First-principles data

| formula | space group | functional | unscreened Drude plasma energy [eV] | lowest bulk plasmon energy [eV] | opaque-surface solar absorptance α_sol [%] | visible light transmittance of a 10 nm film [%] | average interband ε₂ between 800 and 2500 nm |
|---|---|---|---|---|---|---|---|
| MgPtBi | F-43m | DFT (r2SCAN) | 5.86 | 13.86 | 46 | 46 | 7.3 |